Simulation summary

* Sr8Be2GeSi5B4O28 (P1): DFT-r2SCAN formation energy from the elements -3.1 eV atom⁻¹
* hexagonal U2Mo: r²SCAN+rVV10 formation energy from the elements 0.0 eV atom⁻¹
* rhombohedral BaZn(CO3)2 (R-3c, rhombohedral): DFT-HSE06 formation energy from the elements -1.9 eV atom⁻¹
* tetragonal Ca2HBr2F (P-4m2, tetragonal): DFT-r2SCAN formation energy from the elements -2.4 eV atom⁻¹
* cubic Zr3Zn (Pm-3m, cubic): DFT-PBEsol formation energy from the elements -0.2 eV atom⁻¹
* cubic TiMo2Al (Fm-3m, cubic): DFT-r2SCAN formation energy from the elements 0.0 eV atom⁻¹
* tetragonal ScZr4Pd5Pt10 (P4/mmm, tetragonal): revTPSS formation energy from the elements -1.0 eV atom⁻¹
* Cu2InAlSeS3 (P1): DFT-r2SCAN formation energy from the elements -0.8 eV atom⁻¹
* monoclinic HfZrTa2O9 (C2/m, monoclinic): DFT-HSE06 formation energy from the elements -3.2 eV atom⁻¹
* Ba3SrO4 (I4/mmm): DFT-HSE06 formation energy from the elements -2.6 eV atom⁻¹
* trigonal Ta9IrSb2 (P-3, trigonal): r²SCAN+rVV10 formation energy from the elements -0.2 eV atom⁻¹
* tetragonal Ga4GeSe4 (I-4, tetragonal): r²SCAN+rVV10 formation energy from the elements -0.6 eV atom⁻¹
* tetragonal ZnIn2O2F4 (P4_2/mnm, tetragonal): r²SCAN+rVV10 formation energy from the elements -2.4 eV atom⁻¹
* Mg10Ni9O21 (P-3c1): r²SCAN+U formation energy from the elements -2.1 eV atom⁻¹
* spinel LiTi2O4 (Fd-3m, cubic): DFT-r2SCAN formation energy from the elements -3.1 eV atom⁻¹
* TiPdPb (Pnma): DFT-PBEsol formation energy from the elements -0.3 eV atom⁻¹
* HfF4 (I4/mmm): optB86b-vdW formation energy from the elements -3.8 eV atom⁻¹ [experiment: HfF4 (C2/c): formation enthalpy = -1932 kJ/mol]
* cubic ScHf3C4 (Pm-3m, cubic): DFT-r2SCAN formation energy from the elements -0.9 eV atom⁻¹
* YIr2Ge2 (P4/nmm): DFT-r2SCAN formation energy from the elements -0.8 eV atom⁻¹
* tetragonal Cu2WTe4 (I-42m, tetragonal): r²SCAN+rVV10 formation energy from the elements -0.1 eV atom⁻¹
* tetragonal Fe2MnGa (P4/mmm, tetragonal): DFT-r2SCAN formation energy from the elements -0.1 eV atom⁻¹
* orthorhombic Sr3SnS4 (Pmm2, orthorhombic): r²SCAN+rVV10 formation energy from the elements -2.0 eV atom⁻¹
* orthorhombic K2NiTiO4 (Pca2_1, orthorhombic): r²SCAN+U formation energy from the elements -2.2 eV atom⁻¹
* InCrTe2 (P-3m1): DFT-r2SCAN formation energy from the elements -0.4 eV atom⁻¹
* trigonal Na12Sr2Ca(CN2)9 (P-3m1, trigonal): DFT-r2SCAN formation energy from the elements -0.7 eV atom⁻¹
* trigonal Rb2Mo2O7 (P-3m1, trigonal): DFT-r2SCAN formation energy from the elements -2.2 eV atom⁻¹
* monoclinic CaO2 (C2/c, monoclinic): DFT-r2SCAN formation energy from the elements -2.2 eV atom⁻¹ [experiment: CaO2 (CaC2 type, I4/mmm): formation enthalpy = -157.5 kcal/mol (298 K)]
* rhombohedral ScAlSe3 (R3m, rhombohedral): DFT-HSE06 formation energy from the elements -1.4 eV atom⁻¹
* LiPtGa (P-3m1): DFT-PBEsol formation energy from the elements -0.7 eV atom⁻¹
* Cs4Be2SnGeTe8 (F222): r²SCAN+rVV10 formation energy from the elements -0.7 eV atom⁻¹
* trigonal RbCoTe2 (P-3m1, trigonal): DFT-r2SCAN formation energy from the elements -0.5 eV atom⁻¹
* tetragonal MgVSiO4 (P4_122, tetragonal): r²SCAN+U formation energy from the elements -2.9 eV atom⁻¹